(0 0 1) Ni$_{3}$CoSi$_{4}$ surface (#11), slab thickness = 7.7 Å by vdW-DF-cx => WF 5.2 eV
(1 0 0) MnP-type nickel monosilicide surface (#62), slab thickness = 10.3 Å by DFT-PBEsol => WF 4.7 eV [experimental value: NiSi (Pnma): work function 4.82 eV]
(1 1 0) L10 iron platinum surface, slab thickness = 3.8 Å by DFT-PBE => WF 5.0 eV
(1 0 0) MgAuCa$_{6}$ surface (#12), slab thickness = 11.8 Å by DFT-PBEsol => WF 2.8 eV